crystal; symmetry; method; result
CoMnSi2; P21, no. 4; DFT-r2SCAN; "density 6.35 g/cm³; energy above competing phases 51 meV/atom; cohesive energy 4.69 eV/atom; states at Fermi level 0.30 per eV per atom"
MnLi2TeO6; P-31c, no. 163; DFT-r2SCAN; "density 4.72 g/cm³; cohesive energy 4.38 eV/atom"
Rb2AgTaS4; Fddd; DFT-r2SCAN; "density 4.03 g/cm³; energy above competing phases -8 meV/atom; cohesive energy 4.25 eV/atom"
Ca2Mn2CN4; R-3m, no. 166; r²SCAN+rVV10; "density 3.62 g/cm³; cohesive energy 5.14 eV/atom"
Zr3ON3Br; Cmcm, no. 63; DFT-r2SCAN; "density 5.56 g/cm³; energy above competing phases 32 meV/atom; cohesive energy 6.64 eV/atom"
TiHF4; C2/m, no. 12; DFT-r2SCAN; "density 2.60 g/cm³; energy above competing phases 68 meV/atom; cohesive energy 4.71 eV/atom"
GaInRb2H4; C2/m, no. 12; DFT-r2SCAN; "density 3.40 g/cm³; energy above competing phases 7 meV/atom; cohesive energy 2.28 eV/atom"
GaGe2Br7; P-1, no. 2; r²SCAN+D4; "density 3.93 g/cm³; energy above competing phases 3 meV/atom"